HSE06 run on Ga2AuZr (space group P4/mmm) finished: elastic constant C13 = 85.27 GPa, elastic constant C33 = 189.2 GPa, elastic constant C44 = 60.88 GPa, Poisson's ratio (Hill average) = 0.306, longitudinal speed of sound in a polycrystal = 4.411 km/s, transverse speed of sound in a polycrystal = 2.334 km/s
PET-OMat-S+D3(BJ) (machine-learned potential) run on Sb3ScSe2S2Te2 (space group Cm) (remark: without LO-TO splitting) finished: highest zone-center phonon frequency = 262 cm-1
PBEsol run on CsRbS (space group P42/mmc) finished: volume = 40.6 Å³/atom
rVV10 run on AlAg2Sr2 (space group Immm) finished: formation energy = -0.31 eV/atom
PBEsol run on SnGe8C (space group R3m) finished: formation energy = 0.32 eV/atom
PBEsol run on Ge3SiO8 (space group Immm) (remark: without LO-TO splitting) finished: highest zone-center phonon frequency = 847 cm-1
rVV10 run on Pd3TeS4Se (space group R3) finished: formation energy = -0.29 eV/atom
PET-OMAD-S (machine-learned potential) run on Ta2ZrHfGe2 (space group I4mm) (remark: without LO-TO splitting) finished: highest zone-center phonon frequency = 236 cm-1
r2SCAN+D3(BJ)-ATM run on In5YO9 (space group Cm) finished: mean electron effective mass = 0.23 m_e
r2SCANh run on PbSn3Cs4Sb4 (space group P3m1), -1.6% biaxial strain in the (10-10) plane finished: computed smallest direct gap = 0.616 eV
PBEsol run on Al5PSb4 (space group R3m) (remark: doubtful: the gap is so narrow that the bands may be inverted) finished: mean electron effective mass = 0.13 m_e
r2SCAN run on PTaO4 (space group Amm2) finished: volume = 16.5 Å³/atom